Computed values

Calculations on Ca2RhZrO6 (P21/c) with r2SCAN yield a one-dimensional r.m.s. amplitude of vibration of calcium atoms at 298 K of 0.084 Å, a one-dimensional r.m.s. amplitude of vibration of rhodium atoms at 298 K of 0.050 Å, a one-dimensional r.m.s. amplitude of vibration of zirconium atoms at 298 K of 0.058 Å and a one-dimensional r.m.s. amplitude of vibration of oxygen atoms at 298 K of 0.081 Å.
Calculations on KNdSiS4 (P21) (at 300 K) with r2SCAN+rVV10 yield a lattice contribution to the thermal conductivity parallel to a of 1.1 W m⁻¹ K⁻¹, a lattice thermal conductivity along the b axis of 1.2 W m⁻¹ K⁻¹ and a κL along c of 0.73 W m⁻¹ K⁻¹.